DFT-PBE run on Li₂Pd₇Pt₅Cd₂ in I4̄2m (remark: doubtful: it includes the strain energy of another functional's geometry) finished: ΔH_mix relative to LiPt₆Cd (P4/mmm) and LiPd₆Cd (P4/mmm) = -9.056 meV/atom